formula, case, theory, remark, segregation energy from an interstitial site in bulk NiSi2 (negative if bound) (most stable site) [eV]
interstitial F at the coincidence interface of Si-terminated NiSi2(111) with O-terminated α-quartz SiO2(0001), "A = 0.88 nm² per solute, coincidence lattice of 7:4 surface meshes, azimuthal rotation 19.1°, SiO2 strained by 2.4% and 2.4%", RPBE, "not checked against measurements; an idealized interface, with no sites tried inside the SiO2; the partner has distorted", -3.80
interstitial F at the metastable form of the coincidence interface of Si-terminated NiSi2(111) with N-terminated TiN(111), "A = 0.88 nm² per solute, coincidence lattice of 7:12 surface meshes, azimuthal rotation 10.9°, TiN strained by -2.8% and -2.8%", r²SCAN, "not checked against measurements; an idealized interface, with no sites tried inside the TiN; the clean interface may be only metastable", -2.06